## rhombohedral Ru3FeNi4 [R-3m], pressure: 7.5 GPa
DFT-PBE results
magnetic moment: 0.5 Bohr magnetons per atom